First-principles data

Within r2SCAN, La6Ir2O (space group P21/c) is found to have a mean Bader charge on lanthanum atoms of 1.00 e, a mean Bader charge on iridium atoms of -2.29 e and a mean Bader charge on oxygen atoms of -1.44 e. Sc4RuAl3 (space group P4/mmm) was studied in r2SCAN, where its g(E_F) equals 0.33 per eV per atom.